First-principles data

hafnon (hafnium orthosilicate), point defect Cu_Hf, charge +1, spin 2, about C1 symmetry, nucleus: Hf with 8 O at 2.07 to 2.28 Å, 3.88 Å from the atom with the most spin by hybrid DFT (HSE06) (remark: hardly checked against measurements for such a metal; a lower, rearranged state exists; the isotropic part lacks core polarization) → isotropic ¹⁷⁷Hf hyperfine coupling a -4.63 MHz, axial ¹⁷⁷Hf hyperfine coupling b (A∥ = a + 2b) -0.18 MHz
amorphous InGaZnO_x (In/Ga/Zn molar ratio 4/1/1), In atom (neighbours O at 2.14, 2.16, 2.16, 2.21, 2.34 and 2.39 Å; nearest metal Zn at 3.07 Å; 2.65 Å from the defect) at interstitial H (charge +1; as a hydroxyl; nearest metals In at 2.5 Å, In at 2.6 Å, In at 2.6 Å, In at 2.7 Å and Ga at 2.8 Å) by DFT (r2SCAN) (remark: not checked against measurements; a learned potential made the glass; without the cell's charged background, about 0.2 eV higher per unit of positive charge; with the core hole its sign may differ) → initial-state In 1s binding-energy shift (relative to its element's mean in the defect-free film) 0.56 eV, initial-state In 1s binding-energy shift (relative to the same atom without the defect) 0.38 eV
α-cristobalite SiO2(101) surface with 4.9 single silanol groups per nm², band of the antisymmetric N-C stretch of CH3 bonded to N (the highest in wavenumber of 3 such; one mode per cell) at the reacting site after the step Hf-O-H* + SiH(NMe2)3 → Hf-O-SiH(NMe2)2* + HNMe2 (earlier: HfCl4 binds at O-H and loses Cl as HCl, then H2O replaces the grafted group's Cl with OH, releasing HCl (three times)), cell area 1.6 nm² by rev-vdW-DF2 (remark: such values missed their lab check in r2SCAN+rVV10; the product may have lower forms) → harmonic wavenumber 1179 cm-1
amorphous InGaZnO_x (In/Ga/Zn molar ratio 2/3/1), O atom (neighbours Ga at 1.82 Å (which has 4 O), Ga at 1.88 Å (4 O), In at 2.23 Å (6 O); 1.76 Å from the defect) at an O vacancy (charge +2; the missing O was bonded to 1 In and 2 Ga; nearest metals Ga at 1.9 Å, Ga at 2.3 Å, In at 2.5 Å, In at 3.0 Å and Ga at 3.2 Å) by DFT (r2SCAN) (remark: such values missed their lab check; a learned potential made the glass) → quadrupole coupling C_Q of ¹⁷O 5.45 MHz, field-gradient asymmetry η 0.48
polar orthorhombic (Pca21) HfO2 with Ti on 12.5% of the cation sites, clamped to the polar phase's (001) plane at +2% biaxial strain, in its own lowest orientation, one quasi-random Hf28Ti4O64 cell by r2SCAN+rVV10 (remark: not checked against measurements) → energy relative to the polar Pca21 film -13.7 meV per formula unit
hexagonal lanthana, point defect Zr_La, charge -1, atom: O with 5 La at 2.48 to 2.81 Å, 3.4 Å from the defect by r2SCAN ΔSCF (remark: such values missed their lab check) → core-level O 1s binding-energy shift (relative to the same site in the perfect crystal) -0.30 eV, core-level O 1s binding-energy shift (relative to the mean over O's sites in the perfect crystal) -0.56 eV, initial-state part of the O 1s shift (relative to the same site in the perfect crystal) -0.27 eV, final-state (screening) part of the O 1s shift (relative to the same site in the perfect crystal) -0.03 eV
amorphous Ga-Zn oxide (Ga:Zn = 1:1), Ga atom (bonded to 4 O at 1.82 to 1.87 Å), defect-free, quenched sample 4 by DFT (r2SCAN) (remark: such values missed their lab check; a learned potential made the glass) → quadrupole coupling C_Q of ⁷¹Ga -13.5 MHz, field-gradient asymmetry η 0.26
borophosphosilicate glass with three B and two P to 14 Si (modelled as Si28B6P4O75), reaction P-O + H2S → P-SH + H-O of one molecule with one P-O bond, at one 1.56 Å bond picked as typical, with the attacked P bonded to 4 O, and the leaving O to 1 P and 1 Si at an angle of 134° to the bond, with the molecule beside it, before it reacts by r2SCAN+rVV10 (remark: the glass is a bond-switching model) → Bader charge of the attacked P 3.77 e, Bader charge of the leaving O -1.60 e, Bader charge of the molecule's S -0.06 e, Bader charge of the transferred H 0.09 e
amorphous H12Si108 (a-Si:H, 10 at.% H), reaction Si-H + NH3 → Si-NH2 + H2 of one molecule with one Si-H bond, minimum over the sampled bonds of this type by r2SCAN on r2SCAN+rVV10 geometries (remark: the same calculation in r2SCAN+rVV10 missed its lab check on reaction energies; a learned potential made the glass; some cells of the glass have a lower form) → reaction energy (from the free gas and the empty glass, with the by-product removed to the gas, negative if favourable) -0.36 eV
first saddle point on the aqueous pathway for Si-Si bond cleavage in Si(OH)3-SiH2F (Si cluster model) by OH⁻, 3 further explicit waters, etchant at 1 mol/L, associative path; at this point: Si-O forms and H transfer by B3LYP-D4/C-PCM → Si-Si distance (bond to the leaving group) 2.326 Å, magnitude of the imaginary frequency 104 cm-1, Si-O distance (forming bond) 2.472 Å, angle between the forming bond and the bond to the leaving group 73 degrees
gas-phase dissociative ionization e⁻ + S(NMe2)2 → S(NMe2)⁺ + NMe2 + 2 e⁻ by ωB97M-V//ωB97X-D3(BJ) (remark: not checked against measurements) → thermochemical threshold energy at 0 K 9.77 eV
wet-etch step in which HF in water breaks the Ti-O bond of the TiO2 cluster model Ti(OH)3-OTi(OH)3, 1 further explicit water, [etchant] = 1 M, path with the metal binding the incoming group first by r2SCAN-D4/SMD//B3LYP-D4 (remark: this method missed its lab check; includes the metal's uptake of water; the metal may hold too few waters; forms with a further bridge, which can be much lower, were left out) → Gibbs energy of the reactant complex relative to the separated reactants (25 °C) 5.1 kJ/mol, Gibbs energy of the intermediate relative to the separated reactants (with the bond whole and a new group other than water on the metal, 25 °C) -36.7 kJ/mol, Gibbs energy of the second transition state relative to the separated reactants (Ti-O breaks, 25 °C) 26.1 kJ/mol, Gibbs energy of the product complex relative to the separated reactants (25 °C) -3.7 kJ/mol